DFT results

DFT-PBEsol predicts that WV3O8 in #47 has a density of states within about 0.4 eV of the Fermi level of 0.532 states/eV per atom, a spin polarisation near the Fermi level of 66.24 % and a largest spin moment on one atom of 1.212 μB. LAK gives a Sr substitutional on Gd in hexagonal GdCl3 (16.7% Sr doping) a net spin moment of the cell of 34.02 μB and a largest spin moment on one atom of 6.719 μB. DFT-HSE06 predicts that the GeSiO4(010) surface in #18 (film 4.7 angstroms in thickness) has an ionization energy of 9.10 eV. DFT-PBEsol predicts that HfTiSi4 in #11 has an energy of formation of -0.65 eV/atom. DFT-r2SCAN predicts that the Y3AlN4(11-20) surface in #166 (film 8.3 angstroms in thickness) has an ionization energy of 2.97 eV. MACE-MPA-0 (machine-learned potential) predicts that FeNiB2 in #26 has a volume of 7.9 Å³/atom. DFT (LDA) predicts that a 2D sheet of 2H-PbI2 (thickness of 2 layers) has an ionization energy of 6.32 eV. DFT (LDA) predicts that Be5CdO6 in #8 has a lattice constant a of 9.926 Å, a lattice constant b of 2.741 Å and a lattice constant c of 7.615 Å. r²SCAN+rVV10 predicts that the c-BN(110) surface (film 7.6 angstroms in thickness) (remark: doubtful: it includes the strain energy of another functional's geometry) has a surface energy of 3.29 J/m2. PBE+D3(BJ) gives a 2D sheet of WMoTe4 in #6 (1L) a density of states at the Fermi level of 0.197 states/eV per atom. MACE-MPA-0 (machine-learned potential) gives KNaLa2Ti4O12 in Imm2 an energy of formation of -3.20 eV/atom. MACE-MPA-0 (machine-learned potential) predicts that the TaRu2Al(110) surface in #123 (film 8.8 angstroms in thickness) has a surface energy of 2.25 J/m2.